Computed values

We ran r2SCAN+U on Mn2Fr9O2F9 [I4/mmm] and found that its net magnetic moment is 0.00 μB per atom.
When TlSr2CoO5 [P4/mmm] is calculated with r2SCAN+U, the net magnetic moment is 0.00 μB per atom.
We ran DFT (r2SCAN) on ZnNiLa [P-62m] and found that its net magnetic moment is 0.00 μB per atom.
We ran DFT (r2SCAN) on Os3TaC [Pm-3m] and found that its net magnetic moment is 0.00 μB per atom.
We ran r2SCAN+rVV10 on In3Sb2As [I-4m2] and found that its net magnetic moment is 0.00 μB per atom.
When ZnPtC4N4 [P4_2/mcm] is calculated with DFT (r2SCAN), the net magnetic moment is 0.00 μB per atom.
When Pd2Li2O5 [P2_1/m] is calculated with DFT (r2SCAN), the net magnetic moment is 0.00 μB per atom.
We ran r2SCAN+U on MnAsO4 [Cmmm] and found that its net magnetic moment is 0.00 μB per atom.